Computed values

When an O atom (neighbours Zn at 1.89 Å (which has 4 O), Zn at 1.98 Å (4 O), In at 2.08 Å (6 O), In at 2.32 Å (6 O)) in amorphous 5:1:3 indium-gallium-zinc oxide (pristine, quenched model 3, 1 eV broadening, energies calibrated against the measured ZnO peak) is calculated with r2SCAN with a full core hole (remark: such values missed their lab check; a learned potential made the glass), the photon energy at which the O K-edge absorption cross section first reaches 0.25 Mb is 531.72 eV, the normalized first moment of the O K-edge XAS spectrum over 528–548 eV is 538.78 eV, the O K-edge NEXAFS peak position (1st of 3) is 533.8 eV, the O K-edge absorption peak energy (2nd of 3 peaks) is 536.0 eV and the energy position of peak 3 of 3 in the O K-edge absorption spectrum is 539.8 eV.
We ran LAK with a full core hole on r2SCAN geometries on an O atom (neighbours Ga at 1.82 Å (which has 4 O), In at 2.10 Å (4 O), In at 2.11 Å (6 O)) in amorphous InGaZnO4 (defect-free, quenched sample 7, 1 eV broadening, energy scale calibrated to ZnO's measured peak) (remark: such values missed their lab check; a learned potential made the glass) and found that its photon energy at which the O K-edge absorption cross section first reaches 0.25 Mb is 532.04 eV, its normalized first moment of the O K-edge XAS spectrum over 528–548 eV is 538.30 eV, its O K-edge NEXAFS peak position (1st of 3) is 533.6 eV, its O K-edge absorption peak energy (2nd of 3 peaks) is 536.2 eV and its energy position of peak 3 of 3 in the O K-edge absorption spectrum is 545.7 eV.
When an O atom (neighbours In at 2.12 Å (which has 6 O), In at 2.13 Å (6 O), In at 2.15 Å (6 O), In at 2.57 Å (5 O)) in indium zinc oxide (amorphous, 1 In per 1 Zn) (pristine, quenched model 2, 1 eV broadening, energies calibrated against the measured ZnO peak) is calculated with LAK with a full core hole on r2SCAN geometries (remark: such values missed their lab check; a learned potential made the glass), the photon energy at which the O K-edge absorption cross section first reaches 0.25 Mb is 531.42 eV, the normalized first moment of the O K-edge XAS spectrum over 528–548 eV is 538.16 eV, the O K-edge NEXAFS peak position (1st of 2) is 533.4 eV and the O K-edge absorption peak energy (2nd of 2 peaks) is 538.3 eV.
When an O atom (neighbours Zn at 2.03 Å (which has 4 O), Zn at 2.03 Å (4 O), In at 2.13 Å (6 O), In at 2.25 Å (6 O)) in amorphous 2:1:1 indium-gallium-zinc oxide (pristine, quenched model 4, 1 eV broadening, energies calibrated against the measured ZnO peak) is calculated with r2SCAN with a full core hole (remark: such values missed their lab check; a learned potential made the glass), the photon energy at which the O K-edge absorption cross section first reaches 0.25 Mb is 531.84 eV, the normalized first moment of the O K-edge XAS spectrum over 528–548 eV is 538.17 eV, the O K-edge NEXAFS peak position (1st of 4) is 533.4 eV, the O K-edge absorption peak energy (2nd of 4 peaks) is 535.5 eV, the energy position of peak 3 of 4 in the O K-edge absorption spectrum is 537.4 eV and the location of the 4th of 4 maxima in the O K-edge absorption cross-section is 547.1 eV.
We ran LAK with a full core hole on r2SCAN geometries on an O atom (neighbours Ga at 1.91 Å (which has 5 O), In at 2.09 Å (5 O), In at 2.35 Å (6 O), In at 2.40 Å (6 O); 2.88 Å from the defect) at an O vacancy (charge +2; the missing O was bonded to 2 In and 1 Ga; nearest metals In at 2.1 Å, Ga at 2.4 Å, In at 2.8 Å, In at 3.1 Å and In at 3.5 Å) in amorphous In-Ga oxide (In:Ga = 3:1) (1 eV broadening, energy scale calibrated to ZnO's measured peak) (remark: such values missed their lab check; a learned potential made the glass; includes a lasting rearrangement of the glass) and found that its photon energy at which the O K-edge absorption cross section first reaches 0.25 Mb is 531.66 eV, its normalized first moment of the O K-edge XAS spectrum over 528–548 eV is 538.27 eV, its O K-edge NEXAFS peak position (1st of 5) is 533.4 eV, its O K-edge absorption peak energy (2nd of 5 peaks) is 535.1 eV, its energy position of peak 3 of 5 in the O K-edge absorption spectrum is 538.6 eV and its location of the 4th of 5 maxima in the O K-edge absorption cross-section is 542.1 eV.
When an O atom (of a hydroxyl; neighbours In at 2.21 Å (which has 6 O), In at 2.21 Å (5 O), In at 2.21 Å (6 O); H at 0.999 Å; 1.0 Å from the defect) at interstitial H (charge +1; as a hydroxyl; nearest metals Ga at 2.4 Å, In at 2.6 Å, In at 2.6 Å, Zn at 2.7 Å and In at 2.8 Å) in amorphous 3:1:2 indium-gallium-zinc oxide (broadening width 1 eV, energies corrected to reproduce the experimental peak in ZnO) is calculated with r2SCAN with a full core hole (remark: such values missed their lab check; a learned potential made the glass), the photon energy at which the O K-edge absorption cross section first reaches 0.25 Mb is 533.26 eV, the normalized first moment of the O K-edge XAS spectrum over 528–548 eV is 539.51 eV, the O K-edge NEXAFS peak position (1st of 2) is 535.2 eV and the O K-edge absorption peak energy (2nd of 2 peaks) is 539.5 eV.
When an O atom (of a hydroxyl; neighbours Zn at 2.02 Å (which has 4 O), In at 2.23 Å (6 O), In at 2.50 Å (6 O); H at 0.993 Å; 0.99 Å from the defect) at interstitial H (charge +1; as a hydroxyl; nearest metals Zn at 2.1 Å, Zn at 2.4 Å, In at 2.6 Å, In at 2.7 Å and Zn at 2.7 Å) in indium zinc oxide (amorphous, 1 In per 3 Zn) (broadening width 1 eV, energies corrected to reproduce the experimental peak in ZnO) is calculated with r2SCAN with a full core hole (remark: such values missed their lab check; a learned potential made the glass; includes a lasting rearrangement of the glass), the photon energy at which the O K-edge absorption cross section first reaches 0.25 Mb is 532.95 eV, the normalized first moment of the O K-edge XAS spectrum over 528–548 eV is 539.38 eV, the O K-edge NEXAFS peak position (1st of 4) is 534.9 eV, the O K-edge absorption peak energy (2nd of 4 peaks) is 537.3 eV, the energy position of peak 3 of 4 in the O K-edge absorption spectrum is 539.9 eV and the location of the 4th of 4 maxima in the O K-edge absorption cross-section is 543.2 eV.
When an O atom (neighbours In at 2.05 Å (which has 5 O), In at 2.11 Å (6 O), Zn at 2.16 Å (5 O), In at 2.19 Å (6 O)) in amorphous 4:1:1 indium-gallium-zinc oxide (pristine, quenched model 3, 1 eV broadening, energies calibrated against the measured ZnO peak) is calculated with r2SCAN with half a core hole (remark: such values missed their lab check; a learned potential made the glass), the photon energy at which the O K-edge absorption cross section first reaches 0.25 Mb is 531.53 eV, the normalized first moment of the O K-edge XAS spectrum over 528–548 eV is 538.76 eV, the O K-edge NEXAFS peak position (1st of 3) is 533.4 eV, the O K-edge absorption peak energy (2nd of 3 peaks) is 540.0 eV and the energy position of peak 3 of 3 in the O K-edge absorption spectrum is 545.4 eV.
We ran LAK with a full core hole on r2SCAN geometries on the mean spectrum of 32 random O atoms in amorphous 1:3:2 indium-gallium-zinc oxide (free of defects, 1 eV spectral broadening, measured ZnO peak used as the energy calibration standard) (remark: such values missed their lab check; a learned potential made the glass) and found that its photon energy at which the O K-edge absorption cross section first reaches 0.25 Mb is 532.18 eV, its normalized first moment of the O K-edge XAS spectrum over 528–548 eV is 538.64 eV and its E$_{peak}$ of the O K-edge absorption (single peak) is 534.7 eV.
When an O atom (neighbours Ga at 1.89 Å (which has 4 O), Ga at 2.11 Å (5 O), In at 2.16 Å (5 O), Zn at 2.17 Å (4 O); 1.68 Å from the defect) at an O vacancy (charge +2; the missing O was bonded to 1 In, 1 Ga and 1 Zn; nearest metals Zn at 2.0 Å, Ga at 2.5 Å, In at 2.5 Å, Zn at 3.2 Å and Ga at 3.6 Å) in amorphous 4:2:3 indium-gallium-zinc oxide (broadening width 1 eV, energies corrected to reproduce the experimental peak in ZnO) is calculated with LAK with a full core hole on r2SCAN geometries (remark: such values missed their lab check; a learned potential made the glass), the photon energy at which the O K-edge absorption cross section first reaches 0.25 Mb is 532.52 eV, the normalized first moment of the O K-edge XAS spectrum over 528–548 eV is 538.31 eV, the O K-edge NEXAFS peak position (1st of 2) is 534.1 eV and the O K-edge absorption peak energy (2nd of 2 peaks) is 537.6 eV.
We ran r2SCAN with a full core hole on an O atom (neighbours Ga at 1.87 Å (which has 5 O), Zn at 1.97 Å (4 O), In at 2.23 Å (5 O), In at 2.31 Å (6 O); 2.96 Å from the defect) at an O vacancy (charge 0; the missing O was bonded to 2 In and 2 Zn; nearest metals Zn at 1.6 Å, Zn at 1.7 Å, In at 1.9 Å, In at 2.6 Å and Ga at 3.4 Å) in amorphous 2:1:2 indium-gallium-zinc oxide (broadening width 1 eV, energies corrected to reproduce the experimental peak in ZnO) (remark: such values missed their lab check; a learned potential made the glass) and found that its photon energy at which the O K-edge absorption cross section first reaches 0.25 Mb is 532.21 eV, its normalized first moment of the O K-edge XAS spectrum over 528–548 eV is 538.53 eV, its O K-edge NEXAFS peak position (1st of 2) is 535.2 eV and its O K-edge absorption peak energy (2nd of 2 peaks) is 538.1 eV.
When an O atom (of a hydroxyl; neighbours Zn at 1.92 Å (which has 4 O), Zn at 2.01 Å (4 O), In at 2.45 Å (6 O); H at 0.988 Å; 0.99 Å from the defect) at interstitial H (charge +1; as a hydroxyl; nearest metals Zn at 2.3 Å, Zn at 2.5 Å, Ga at 2.5 Å, In at 2.9 Å and Ga at 3.0 Å) in amorphous 1:1:2 indium-gallium-zinc oxide (broadening width 1 eV, energies corrected to reproduce the experimental peak in ZnO) is calculated with LAK with a full core hole on r2SCAN geometries (remark: such values missed their lab check; a learned potential made the glass), the photon energy at which the O K-edge absorption cross section first reaches 0.25 Mb is 533.93 eV, the normalized first moment of the O K-edge XAS spectrum over 528–548 eV is 539.44 eV, the O K-edge NEXAFS peak position (1st of 2) is 539.1 eV and the O K-edge absorption peak energy (2nd of 2 peaks) is 546.7 eV.
When an O atom (neighbours In at 2.11 Å (which has 5 O), In at 2.11 Å (5 O), In at 2.15 Å (5 O), In at 2.30 Å (5 O)) in In$_2$O$_3$ (amorphous) (pristine, quenched model 3, 1 eV broadening, energies calibrated against the measured ZnO peak) is calculated with LAK with a full core hole on r2SCAN geometries (remark: such values missed their lab check; a learned potential made the glass), the photon energy at which the O K-edge absorption cross section first reaches 0.25 Mb is 531.91 eV, the normalized first moment of the O K-edge XAS spectrum over 528–548 eV is 538.43 eV, the O K-edge NEXAFS peak position (1st of 3) is 533.5 eV, the O K-edge absorption peak energy (2nd of 3 peaks) is 539.4 eV and the energy position of peak 3 of 3 in the O K-edge absorption spectrum is 544.4 eV.
When an O atom (neighbours Ga at 1.88 Å (which has 4 O), Ga at 1.93 Å (5 O), Ga at 1.98 Å (5 O)) in indium gallium oxide (amorphous, 1 In per 1 Ga) (pristine, quenched model 2, 1 eV broadening, energies calibrated against the measured ZnO peak) is calculated with r2SCAN with half a core hole (remark: such values missed their lab check; a learned potential made the glass), the photon energy at which the O K-edge absorption cross section first reaches 0.25 Mb is 532.76 eV, the normalized first moment of the O K-edge XAS spectrum over 528–548 eV is 539.15 eV and the E$_{peak}$ of the O K-edge absorption (single peak) is 538.0 eV.
When an O atom (of a hydroxyl; neighbours Zn at 1.99 Å (which has 4 O), In at 2.16 Å (6 O), In at 2.51 Å (6 O); H at 0.971 Å; 0.97 Å from the defect) at interstitial H (charge +1; as a hydroxyl; nearest metals Zn at 2.3 Å, In at 2.5 Å, Zn at 2.6 Å, In at 2.6 Å and In at 2.8 Å) in amorphous In-Ga-Zn oxide (In:Ga:Zn = 2:2:1) (1 eV broadening, energy scale calibrated to ZnO's measured peak) is calculated with r2SCAN with a full core hole (remark: such values missed their lab check; a learned potential made the glass), the photon energy at which the O K-edge absorption cross section first reaches 0.25 Mb is 533.68 eV, the normalized first moment of the O K-edge XAS spectrum over 528–548 eV is 539.16 eV, the O K-edge NEXAFS peak position (1st of 2) is 535.8 eV and the O K-edge absorption peak energy (2nd of 2 peaks) is 539.0 eV.
We ran r2SCAN with a full core hole on an O atom (neighbours Zn at 1.91 Å (which has 4 O), Zn at 1.98 Å (4 O), In at 2.10 Å (4 O); 1.74 Å from the defect) at an O vacancy (charge +2; the missing O was bonded to 2 In and 2 Zn; nearest metals In at 2.2 Å, Zn at 2.2 Å, Zn at 2.2 Å, In at 2.3 Å and Zn at 3.6 Å) in amorphous 5:1:6 indium-gallium-zinc oxide (broadening width 1 eV, energies corrected to reproduce the experimental peak in ZnO) (remark: such values missed their lab check; a learned potential made the glass; includes a lasting rearrangement of the glass) and found that its photon energy at which the O K-edge absorption cross section first reaches 0.25 Mb is 531.32 eV, its normalized first moment of the O K-edge XAS spectrum over 528–548 eV is 538.37 eV, its O K-edge NEXAFS peak position (1st of 4) is 533.1 eV, its O K-edge absorption peak energy (2nd of 4 peaks) is 539.8 eV, its energy position of peak 3 of 4 in the O K-edge absorption spectrum is 541.7 eV and its location of the 4th of 4 maxima in the O K-edge absorption cross-section is 544.6 eV.
We ran r2SCAN with a full core hole on an O atom (neighbours In at 2.11 Å (which has 5 O), In at 2.25 Å (6 O), In at 2.25 Å (5 O), In at 2.30 Å (5 O)) in amorphous In-Ga-Zn oxide (In:Ga:Zn = 10:1:1) (defect-free, quenched sample 4, 1 eV broadening, energy scale calibrated to ZnO's measured peak) (remark: such values missed their lab check; a learned potential made the glass) and found that its photon energy at which the O K-edge absorption cross section first reaches 0.25 Mb is 531.34 eV, its normalized first moment of the O K-edge XAS spectrum over 528–548 eV is 538.02 eV, its O K-edge NEXAFS peak position (1st of 3) is 533.0 eV, its O K-edge absorption peak energy (2nd of 3 peaks) is 537.9 eV and its energy position of peak 3 of 3 in the O K-edge absorption spectrum is 540.2 eV.
When an O atom (neighbours Ga at 1.83 Å (which has 4 O), Zn at 1.93 Å (4 O), In at 2.22 Å (6 O)) in amorphous 1:1:4 indium-gallium-zinc oxide (pristine, quenched model 4, 1 eV broadening, energies calibrated against the measured ZnO peak) is calculated with r2SCAN with half a core hole (remark: such values missed their lab check; a learned potential made the glass), the photon energy at which the O K-edge absorption cross section first reaches 0.25 Mb is 531.76 eV, the normalized first moment of the O K-edge XAS spectrum over 528–548 eV is 538.68 eV, the O K-edge NEXAFS peak position (1st of 2) is 536.1 eV and the O K-edge absorption peak energy (2nd of 2 peaks) is 538.6 eV.
When an O atom (of a hydroxyl; neighbours Ga at 1.89 Å (which has 4 O), Ga at 1.99 Å (5 O); H at 0.985 Å; 0.98 Å from the defect) at interstitial H (charge +1; as a hydroxyl; nearest metals Ga at 2.4 Å, Ga at 2.5 Å, Ga at 2.8 Å, Ga at 3.3 Å and Ga at 3.3 Å) in Ga$_2$O$_3$ (amorphous) (broadening width 1 eV, energies corrected to reproduce the experimental peak in ZnO) is calculated with r2SCAN with a full core hole (remark: such values missed their lab check; a learned potential made the glass; includes a lasting rearrangement of the glass), the photon energy at which the O K-edge absorption cross section first reaches 0.25 Mb is 534.51 eV, the normalized first moment of the O K-edge XAS spectrum over 528–548 eV is 539.80 eV, the O K-edge NEXAFS peak position (1st of 3) is 536.8 eV, the O K-edge absorption peak energy (2nd of 3 peaks) is 539.1 eV and the energy position of peak 3 of 3 in the O K-edge absorption spectrum is 546.8 eV.